Simulation summary

Calculations on RbCN (space group R3m) with HSE06+BSE yield a median of the optical transition energies of 9.576 eV.
Calculations on Ni₄Si (space group Cmmm) with DFT-PBEsol yield a density of states within about 0.4 eV of the Fermi energy of 1.086 states/eV per atom.
Calculations on Mn2FeAl (space group P4/mmm) with DFT-PBEsol yield a net magnetic moment μ of 1.3 μB/atom.
Calculations on an atomically thin sheet of Po₃Bi₂ (two layers, turned 180°, Po over Po) with HSE06+D3 yield an a-axis lattice constant of 4.445 angstrom, an average distance from each atom to its closest neighbor of 3.162 angstrom, a thickness between the outermost atoms of 19.29 angstrom and a vertical separation of the two layer centers of 11.55 angstrom.
Calculations on TaSi (space group Pnma) with DFT-PBEsol yield a formation energy from the elements of -0.5 eV per atom.
With Stillinger-Weber (force field), we obtain for ordered ZnSe₀.₅S₀.₅ (space group P4̄m2) (3 + 3 superlattice) a volume per atom of 21 Å3/atom.
With DFT-r2SCAN, we obtain for ZrIr₂Cu (space group P4/mmm) an a-axis lattice constant of 3.998 angstrom, a cell parameter along the c axis of 3.774 angstrom, a crystal density of 14.84 g/cc, an average distance from each atom to its closest neighbor of 2.749 angstrom and a mean nearest-neighbour (NN) distance of zirconium for a coordination number of 12 of 2.775 angstrom.
With DFT-HSE06, we obtain for half-Heusler TmPdSb (remark: doubtful: the run may have ended in a false, metastable or unconverged electronic or spin state) a density of states within about 0.4 eV of the Fermi energy of 1.535 states/eV per atom, a spin polarization ratio near the Fermi energy of -89.51 % and a maximum site-projected spin moment of 1.777 Bohr magnetons.